First-principles data

According to r²SCAN+rVV10, the reaction [C2H3O2]* + HfCp(NMe2)3 → NMe2* + [C2H3O2]Hf(C5H5)(NMe2)2* (HfCp(NMe2)3 = (cyclopentadienyl)tris(dimethylamido)hafnium) at a full inhibitor layer of acetic acid (bound by AcOH → C2H3O2* + ½ H2; 6.7 per nm²), less one molecule per cell, on clean Cu(111) (1.48 nm² surface unit cell) (remark: not checked against measurements; an unconfirmed saddle) has a TS energy relative to separated reactants of 1.07 eV and a barrier height measured from the adsorbed state of 1.83 eV.

According to rev-vdW-DF2//r²SCAN+rVV10, the reaction Ru(cymene)(chd) → Ru(cymene)* + chd* (Ru(cymene)(chd) = (1,3-cyclohexadiene)(p-cymene)ruthenium) at a full inhibitor layer of butanethiol (bound by BuSH → C4H9S* + ½ H2; 5.7 per nm²) on bare Ru(0001) (1.57 nm² cell) (remark: not checked against measurements; a surface atom is drawn up, over an unknown barrier; from a constrained structure, not a true saddle; its electronic state is in doubt) has a TS energy relative to separated reactants of 8.16 eV, a barrier height measured from the adsorbed state of 8.75 eV and a ΔE_TS, inhibited minus uninhibited surface, each at its best site of 10.37 eV.

According to rev-vdW-DF2//r²SCAN+rVV10, the reaction O-H* + Mo(PhEt)2 → O-Mo(PhEt)(PhEt·H)* (Mo(PhEt)2 = bis(ethylbenzene)molybdenum) at a full inhibitor layer of ethanol (bound by EtOH + OH* → C2H5O* + H2O; 5.4 per nm²) on a-Al₂O₃ (7.2 OH/nm²) (1.11 nm² surface unit cell) (remark: not checked against measurements; a spectator ligand has slipped on or left its metal; from a constrained structure, not a true saddle; one patch of a glass that a learned potential made; the slab has a lower form) has a TS energy relative to separated reactants of 2.96 eV and a ΔE_TS, inhibited minus uninhibited surface, each at its best site of 2.50 eV.

According to optB88-vdW//r²SCAN+rVV10, the reaction Mo(NtBu)2(NMe2)2 → Mo(NtBu)2(NMe2)* + NMe2* (Mo(NtBu)2(NMe2)2 = bis(tert-butylimido)bis(dimethylamido)molybdenum) at a full inhibitor layer of acetic acid (bound by AcOH → C2H3O2* + ½ H2; 7.4 per nm²) on clean W(110) (1.48 nm² surface unit cell) (remark: not checked against measurements; from a constrained structure, not a true saddle; the inhibitors move aside, over an unknown barrier) has a TS energy relative to separated reactants of 6.67 eV, a barrier height measured from the adsorbed state of 7.57 eV and a ΔE_TS, inhibited minus uninhibited surface, each at its best site of 11.46 eV.

According to optB88-vdW//r²SCAN+rVV10, the reaction Ru(EtCp)2 → C14H17Ru* + H* (by C-H scission, on the surface's metal atoms; Ru(EtCp)2 = bis(ethylcyclopentadienyl)ruthenium) at a full inhibitor layer of hexafluoroacetylacetone (enol) (bound by Hhfac → C5HO2F6* + ½ H2; 2.8 per nm²) on bare TiN(100) (1.78 nm² cell) (remark: not checked against measurements; from a constrained structure, not a true saddle; its electronic state is in doubt) has a TS energy relative to separated reactants of 2.71 eV, a barrier height measured from the adsorbed state of 3.56 eV and a ΔE_TS, inhibited minus uninhibited surface, each at its best site of 2.50 eV.

According to HSE06-D3(BJ)//r²SCAN+rVV10, the etch step (*Si)2(*SiI)SiI + I(g) → (*Si)2SiI2 + *SiI• (I• breaking the Si-Si dimer bond) on Si(100)(2×1)-I, one I atop each dimer atom (surface unit cell of 1.18 nm²) (remark: this method missed its lab check on barriers; a higher saddle may lie on the way; includes the strain of a crowded layer; semilocal DFT tends to lower or remove radicals' barriers; the saddle may be that of another motion; without the halogen atom's spin-orbit coupling) has a TS energy relative to separated reactants of 0.71 eV.

According to rev-vdW-DF2//r²SCAN+rVV10, the reaction O-H* + Ta(NMe2)5 → O-Ta(NMe2)4* + HNMe2 (Ta(NMe2)5 = pentakis(dimethylamido)tantalum) at a full inhibitor layer of (dimethylamino)trimethylsilane (bound by SiMe3(NMe2) + H* → SiC3H9* + C2H7N; 2.8 per nm²) on a-SiO₂ (4.1 OH/nm²) (1.45 nm² surface unit cell) (remark: not checked against measurements; a higher saddle may lie on the way; one patch of a glass that a learned potential made; the slab has a lower form) has a TS energy relative to separated reactants of 2.79 eV, a barrier height measured from the adsorbed state of 3.38 eV and a ΔE_TS, inhibited minus uninhibited surface, each at its best site of 3.88 eV.

According to HSE06-D3(BJ)//r²SCAN+rVV10, the reaction [C2H3O2]* + HfCp2Me2 → Me* + [C2H3O2]Hf(C5H5)2Me* (HfCp2Me2 = bis(cyclopentadienyl)dimethylhafnium) at a full inhibitor layer of acetic acid (bound by AcOH + OH* → C2H3O2* + H2O; 6.7 per nm²) on a-HfO₂ (6.7 OH/nm²) (1.19 nm² surface unit cell) (remark: not checked against measurements; from a constrained structure, not a true saddle; one patch of a glass that a learned potential made) has a TS energy relative to separated reactants of 1.04 eV and a barrier height measured from the adsorbed state of 1.87 eV.

According to r²SCAN+rVV10, the reaction MoCl5 → MoCl4* + Cl* at a full inhibitor layer of 3-hexyne (bound by hexyne → C6H9* + ½ H2; 3.3 per nm²), less one molecule per cell, on clean Mo(110) (1.54 nm² surface unit cell) (remark: not checked against measurements; an unconfirmed saddle) has a TS energy relative to separated reactants of -4.64 eV and a barrier height measured from the adsorbed state of 0.43 eV.

According to optB88-vdW//r²SCAN+rVV10, the reaction [C5H7O2]* + MoCl5 → Cl* + [C5H7O2]MoCl4* at a full inhibitor layer of acetylacetone (enol) (bound by Hacac + OH* → C5H7O2* + H2O; 2.8 per nm²) on wurtzite CoO(0001) with 5.7 bridging OH per nm² (a model of native cobalt oxide) (1.40 nm² surface unit cell) (remark: not checked against measurements; from a constrained structure, not a true saddle; its electronic state is in doubt; this method nearly closes the oxide's gap) has a TS energy relative to separated reactants of -0.69 eV and a barrier height measured from the adsorbed state of 2.61 eV.

According to r²SCAN+rVV10, the reaction Si-CH3 + H2O → Si-OH + CH4 of one molecule with one Si-CH3 bond in organosilicate glass (SiCOH) with one methyl group to three Si (modelled as Si30C10O55H30) (at one 1.83 Å bond picked for a low product, with the attacked Si bonded to 3 O and 1 C, and the leaving C to 3 H and 1 Si at angles of 109°, 112° and 113° to the bond) (remark: barely checked against measurements; the glass is a bond-switching model; probably about 0.2 eV too low, to judge by coupled cluster on molecules) has an E_TS (vs. free gas + empty glass) of 1.47 eV and a ΔE‡ relative to the molecule's lowest minimum beside the bond of 1.54 eV.

According to PBE0-D3(BJ) on r²SCAN+rVV10 geometries, the reaction Si-C + H2O → Si-OH + H-C of one molecule with one Si-C bond in amorphous SiCN:H with a hydrogen content of 21 at.% (simulation cell Si₄₆N₃₂C₂₆H₂₈) (for one representative 1.9 Å Si–C bond, attacked Si coordinated by 2 N and 2 C, leaving C by 2 H and 2 Si, at 107°, 110° and 112° to the breaking bond) (remark: barely checked against measurements; the glass is a bond-switching model; this glass's gap and easiest reactions may be those of defects; probably about 0.2 eV too low, to judge by coupled cluster on molecules) has an E_TS (vs. free gas + empty glass) of 2.30 eV.

At the r²SCAN on r²SCAN+rVV10 geometries level, the reaction Si-CH3 + HCl → Si-Cl + CH4 of one molecule with one Si-CH3 bond in organosilicate glass (SiCOH) with one methyl group to each Si (modelled as Si22C22O33H66) (at one 1.84 Å bond picked for a low transition state, with the attacked Si bonded to 3 O and 1 C, and the leaving C to 3 H and 1 Si at angles of 111°, 111° and 112° to the bond) (remark: barely checked against measurements; the glass is a bond-switching model; probably about 0.2 eV too low, to judge by coupled cluster on molecules) shows an E_TS (vs. free gas + empty glass) of 1.43 eV and a ΔE‡ relative to the molecule's lowest minimum beside the bond of 1.71 eV.

At the optB88-vdW//r²SCAN+rVV10 level, the reaction N-H* + HfCl4 → N-HfCl3* + HCl at a full inhibitor layer of benzotriazole (bound by benzotriazole + NH2* → C6H4N3* + NH3; 3.4 per nm²) on a-Si₃N₄ with 4.3 NH₂/nm² and 4.3 NH/nm² (1.16 nm² surface unit cell) (remark: not checked against measurements; from a constrained structure, not a true saddle; its edge-sharing tetrahedra may be unusually reactive; one patch of a glass that a learned potential made; the slab has a lower form) shows a TS energy relative to separated reactants of 1.23 eV, a barrier height measured from the adsorbed state of 1.99 eV and a ΔE_TS, inhibited minus uninhibited surface, each at its best site of 2.45 eV.

At the rev-vdW-DF2 on r²SCAN+rVV10 geometries level, the reaction P-O + NH3 → P-NH2 + H-O of one molecule with one P-O bond in borophosphosilicate glass with three B and two P to 14 Si (modelled as Si28B6P4O75) (mean over 3 typical bonds) (remark: barely checked against measurements; the glass is a bond-switching model; probably about 0.2 eV too low, to judge by coupled cluster on molecules; at some sites a higher saddle may lie on the way; at some sites the H passes by way of another atom) shows an E_TS (vs. free gas + empty glass) of 1.42 eV.

According to r²SCAN on r²SCAN+rVV10 geometries, the reaction Si-CH3 + HCl → Si-Cl + CH4 of one molecule with one Si-CH3 bond in Si₂₇C₁₈O₄₅H₅₄ model of organosilicate glass (SiCOH) with a methyl-to-silicon ratio of 2:3 (for one representative 1.85 Å Si–C bond, attacked Si coordinated by 3 O and 1 C, leaving C by 3 H and 1 Si, at 108°, 112° and 113° to the breaking bond) (remark: barely checked against measurements; the glass is a bond-switching model; probably about 0.2 eV too low, to judge by coupled cluster on molecules) has an E_TS (vs. free gas + empty glass) of 1.86 eV and a ΔE‡ relative to the molecule's lowest minimum beside the bond of 2.03 eV.

According to rev-vdW-DF2//r²SCAN+rVV10, the reaction Hf(NMe2)4 → Hf(NMe2)3* + NMe2* (Hf(NMe2)4 = tetrakis(dimethylamido)hafnium) at a full inhibitor layer of acetylacetone (enol) (bound by Hacac + OH* → C5H7O2* + H2O; 2.8 per nm²) on Cu₂O(100) with 5.6×10¹⁴ cm⁻² bridging OH (copper native oxide model) (1.43 nm² surface unit cell) (remark: not checked against measurements; a higher saddle may lie on the way; an unconfirmed saddle) has a TS energy relative to separated reactants of 2.78 eV and a barrier height measured from the adsorbed state of 3.29 eV.

At the r²SCAN+rVV10 level, the reaction Si-O + HF → Si-F + H-O of one molecule with one Si-O bond in H-free amorphous silicon oxycarbide with 9 at.% C (Si₄₂C₁₀O₆₄ model) (for one representative 1.63 Å Si–O bond, attacked Si coordinated by 4 O, leaving O by 2 Si, Si–O–Si angle 134°) (remark: barely checked against measurements; the glass is a bond-switching model; probably about 0.2 eV too low, to judge by coupled cluster on molecules; the attacked bond doesn't fully break) shows an E_TS (vs. free gas + empty glass) of 0.69 eV and a ΔE‡ relative to the molecule's lowest minimum beside the bond of 1.14 eV.

At the PBE0-D3(BJ) on r²SCAN+rVV10 geometries level, the reaction Ti-O + H2O → Ti-OH + H-O of one molecule with one Ti-O bond in amorphous TiO2 (at one 1.77 Å bond picked as typical, with the attacked Ti bonded to 6 O, and the leaving O to 2 Ti at an angle of 155° to the bond) (remark: barely checked against measurements; a learned potential made the glass; other bonds change too; probably about 0.2 eV too low, to judge by coupled cluster on molecules; the search is unsure in glasses with a metal; the attacked bond doesn't fully break) shows an E_TS (vs. free gas + empty glass) of 1.05 eV.

At the HSE06-D3(BJ)//r²SCAN+rVV10 level, the reaction O-[C4H12NSi]* + Ru(EtCp)2 → O-Ru(EtCp)* + [C4H12NSi]EtCp (Ru(EtCp)2 = bis(ethylcyclopentadienyl)ruthenium) at a full inhibitor layer of bis(dimethylamino)dimethylsilane (bound by SiMe2(NMe2)2 + H* → SiC4H12N* + C2H7N; 3.1 per nm²), less one molecule per cell, on amorphous Ta2O5 with 4.7 OH per nm² (1.27 nm² cell) (remark: not checked against measurements; from a constrained structure, not a true saddle; one patch of a glass that a learned potential made; the slab has a lower form) shows a TS energy relative to separated reactants of 4.41 eV and a barrier height measured from the adsorbed state of 5.22 eV.

According to PBE0-D3(BJ) on r²SCAN+rVV10 geometries, the reaction Si-N + CH3OH → Si-OCH3 + H-N of one molecule with one Si-N bond in amorphous SiCN:H with a hydrogen content of 39 at.% (simulation cell Si₃₆N₂₂C₂₈H₅₄) (one representative 1.72 Å bond, attacked Si coordinated by 2 N and 2 C, leaving N by 3 Si at 113° and 121° to that bond) (remark: barely checked against measurements; the glass is a bond-switching model; probably about 0.2 eV too low, to judge by coupled cluster on molecules; the attacked bond doesn't fully break) has an E_TS (vs. free gas + empty glass) of 1.68 eV and a ΔE‡ relative to the molecule's lowest minimum beside the bond of 2.24 eV.

At the r²SCAN+rVV10 level, the reaction Ga-O + H2O → Ga-OH + H-O of one molecule with one Ga-O bond in glassy Ga₂O₃ (for one representative 1.84 Å Ga–O bond, attacked Ga coordinated by 4 O, leaving O by 3 Ga, at 114° and 114° to the breaking bond) (remark: barely checked against measurements; a learned potential made the glass; other bonds change too; probably about 0.2 eV too low, to judge by coupled cluster on molecules; the search is unsure in glasses with a metal; the attacked bond doesn't fully break) shows an E_TS (vs. free gas + empty glass) of 1.81 eV and a ΔE‡ relative to the molecule's lowest minimum beside the bond of 1.46 eV.

According to HSE06-D3(BJ)//r²SCAN+rVV10, the reaction O-H* + Hf(NEtMe)4 → O-Hf(NEtMe)3* + HNEtMe (Hf(NEtMe)4 = tetrakis(ethylmethylamido)hafnium) on hydroxylated monoclinic ZrO₂(-111) with 4.5 bridging OH nm⁻² (1.33 nm² surface unit cell) (remark: r2SCAN+rVV10 missed its lab check on barriers) has a TS energy relative to separated reactants of -2.37 eV.

According to PBE0-D3(BJ) on r²SCAN+rVV10 geometries, the reaction Si-H + H2 → Si-H + H2 of one molecule with one Si-H bond in silicon (amorphous, hydrogenated, 10 at.% H, cell formula H₁₂Si₁₀₈) (at one 1.49 Å bond picked as typical, with the attacked Si bonded to 1 H and 3 Si, and the leaving H to 1 Si) (remark: barely checked against measurements; a learned potential made the glass; other bonds change too; some cells of the glass have a lower form; probably about 0.2 eV too low, to judge by coupled cluster on molecules) has an E_TS (vs. free gas + empty glass) of 2.48 eV.